crystal & symmetry & case & theory & remark & result & experimental value \\
\hline
BaScCuSe$_{3}$ & Cmcm, No. 63 & Se-site Cl ($\mathrm{Cl_{Se}}$) (4-fold site), 1-in-18 replacement & DFT-r2SCAN & - & lattice parameter a 4.064 Å; lattice constant b 13.97 Å; lattice parameter c 10.22 Å; avg. dopant–NN distance (4 neighbors) 2.831 Å; ΔV$_{atom}$/V$_{atom}$ 0.161 % & - \\
TiNb$_{2}$Ru$_{3}$ (110) surface & P4/mmm, No. 123 & slab thickness = 4.3 Å & DFT-PBEsol & - & electronic density of states near the Fermi level (within about 0.2 eV) 0.843 states/eV per atom & - \\
Au$_{8}$Cu & I4/mmm, No. 139 & - & EAM (force field) & without LO-TO splitting & highest Γ-point phonon frequency 147 cm-1 & - \\
SrAuBi$_{2}$ & - & slab cut parallel to the (100) plane, thickness: approx. 7 Å, indexing: ordered cell & SCAN+rVV10 & - & work function Φ 3.56 eV & - \\
LiLa$_{2}$FeO$_{6}$ & R-3, No. 148 & - & BLYP+U & not the ground state & computed maximum bandgap in the neighbourhood of the Fermi energy 1.114 eV; computed HOMO-LUMO energy gap ΔE$_{HL}$ 1.114 eV & - \\
SrNiO3 & P63mc & - & DFT-HSE06 & - & lattice parameter a 5.399 Å; lattice parameter c 4.775 Å; crystal density 5.352 g/cc; average nearest-neighbor distance ⟨d$_{NN}$⟩ 1.997 Å; minimum interatomic distance 1.840 Å & - \\
CaPd$_{4}$In$_{2}$ (100) surface & P4$_{2}$/mnm, No. 136 & slab thickness = 3.9 Å & r2SCAN+rVV10 & - & surface energy σ 1.45 J/m2 & - \\
MnB$_{4}$ (010) surface & Pnnm, No. 58 & slab thickness = 13.3 Å & DFT-PBEsol & - & work function Φ 5.86 eV & - \\
AuBiOS & Cmme, No. 67 & O-site N ($\mathrm{N_{O}}$), 25% N-doped & r2SCAN+D4 & - & electronic density of states near the Fermi level (within about 0.4 eV) 0.209 states/eV per atom & - \\
Ca$_{5}$CoO$_{6}$ & C2/m, No. 12 & - & DFT-PBEsol & doubtful: two programs disagree under PBEsol & computed maximum bandgap in the neighbourhood of the Fermi energy 0.972 eV; computed HOMO-LUMO energy gap ΔE$_{HL}$ 0.209 eV & - \\
ordered Sn$_{0.5}$Ge$_{0.5}$ (10-10) surface & P6$_{3}$mc, No. 186 & hydrogen-terminated film, 7.5 Å thick & DFT-HSE06 & - & ionization potential (IP) 4.86 eV & - \\
Cu$_{3}$SbSe$_{4}$ & I-42m, No. 121 & Sb-site Ga ($\mathrm{Ga_{Sb}}$), 1-in-4 replacement & DFT-HSE06 & - & energy of substitution -0.61 eV & - \\
V$_{4}$CrIr$_{5}$ & P4/mmm, No. 123 & - & r2SCAN-L & - & computed bandgap 0.00 eV & - \\
Ir$_{4}$Rh$_{5}$Ni & P4/mmm, No. 123 & - & optPBE-vdW & - & magnetic moment per atom 0.00 μ_B/atom & - \\
AgCu$_{2}$Al (110) surface & P4mm, No. 99 & slab thickness = 6.5 Å & DFT-PBEsol & doubtful: the k-mesh, or the interpolation on it, may be too coarse & electronic density of states near the Fermi level (within about 0.2 eV) 0.293 states/eV per atom & - \\
MnNi2Ga3 & P4/mmm & (110) surface, 7.7 Å film & DFT-PBEsol & - & surface energy σ 1.47 J/m2 & - \\
Ta$_{2}$Si (100) surface & I4/mcm, No. 140 & slab thickness = 15.3 Å & DFT-r2SCAN & - & work function Φ 3.85 eV & - \\
Ni$_{2}$CuAl (110) surface & Pmmm, No. 47 & slab thickness = 6.2 Å & optPBE-vdW & - & electronic density of states near the Fermi level (within about 0.2 eV) 0.429 states/eV per atom & - \\
CaH$_{2}$PbO$_{2}$Br$_{2}$ & Cm, No. 8 & O-site N ($\mathrm{N_{O}}$) (3-fold site), 1-in-8 replacement & DFT-PBEsol & - & energy of substitution 4.95 eV & - \\
PbFCl-type BiOBr & - & nanosheet, 3-layer slab & r2SCAN+D3(BJ) & - & CBM depth below vacuum 4.81 eV & - \\
NbAu (110) surface & P4/mmm, No. 123 & slab thickness = 6.0 Å & mBEEF & - & electronic density of states near the Fermi level (within about 0.2 eV) 0.950 states/eV per atom & - \\
VFePt$_{2}$ (100) surface & Pmmn, No. 59 & slab thickness = 6.4 Å & MVS & doubtful & magnetic moment per atom 0.36 μ_B/atom & - \\
YCu$_{2}$Ga$_{2}$ & I4/mmm, No. 139 & neutral missing Y atom ($\mathrm{v_{Y}}$), 25 atoms per supercell, pure elements as reference & DFT-HSE06 & doubtful: it includes the strain energy of another functional's geometry & energy of formation 4.52 eV & - \\
BaSr$_{2}$Fe$_{2}$O$_{6}$ (101) surface & I4/mmm, No. 139 & slab thickness = 11.3 Å & DFT-r2SCAN & not the ground state & magnetic moment per atom 0.88 μ_B/atom & - \\
ordered MgSn$_{0.5}$Ge$_{0.5}$N$_{2}$ & Pmn2$_{1}$, No. 31 & Sn-site Si ($\mathrm{Si_{Sn}}$), 1-in-4 replacement & r2SCAN+rVV10 & - & energy of substitution -2.71 eV & - \\
CdHgTe2 & P21/c & sheet, 2 layers & r2SCAN+D3(BJ) & - & ionization potential (IP) 5.54 eV & - \\
Ti$_{6}$Nb$_{3}$FeCo$_{2}$ & Cmmm, No. 65 & - & DFT-r2SCAN & doubtful & heat of formation -0.15 eV per atom & - \\
ordered Hg$_{0.2}$Zn$_{0.8}$Te & I-4m2, No. 119 & - & Stillinger-Weber (force field) & - & C$_{44}$ 20.65 GPa; Voigt-Reuss-Hill Poisson ratio ν$_{VRH}$ 0.333; polycrystalline longitudinal sound velocity 3.446 km/s; transverse sound velocity v$_{t}$ of the polycrystalline aggregate 1.722 km/s; Debye temperature Θ$_{D}$ from the average sound velocity 186.4 K & - \\
MnRhCoZn & F-43m & (110) surface, 4.1 Å film & DFT (LDA) & - & electronic density of states near the Fermi level (within about 0.2 eV) 1.516 states/eV per atom; electron spin polarization in an energy window around E$_{F}$ -24.14 %; maximum site-projected spin moment 3.574 μ_B & - \\
ordered Si$_{0.5}$Ge$_{0.5}$C & Pmn2$_{1}$, No. 31 & - & DFT-PBEsol & - & hole conductivity effective mass (directional harmonic mean) 0.621 m₀; G$_{VRH}$ 132.9 GPa; Young's modulus (Voigt–Reuss–Hill average) 322.9 GPa; ΔE$_{mix}$ vs. P42/mnm SiC and P42/mnm GeC 15.63 meV per atom; Voigt-Reuss-Hill Poisson ratio ν$_{VRH}$ 0.215; Vickers hardness H$_{V}$ from an empirical formula 20.06 GPa & - \\
LaCo2P2 & P4/nmm & (100) surface, 6.0 Å film & PBEsol+DMFT & - & highest long-lived on-site d-electron moment in the paramagnetic (PM) phase 0.554 μ_B; largest instantaneous d-shell moment m$_{inst}$ 1.516 μ_B; QP mass enhancement 1.532 & - \\
pyrochlore Sc$_{2}$Ge$_{2}$O$_{7}$ & - & - & LAK & - & onset energy of strong light absorption (abs. coeff. 10/μm) 5.393 eV; 589 nm reflectivity 12.13 %; n at 589 nm 2.069; imaginary refractive index (589 nm) 0.000; n at 193 nm 2.487; imaginary refractive index (193 nm) 1.184 & Sc2Ge2O7 (C2/m): refractive index 1.847 \\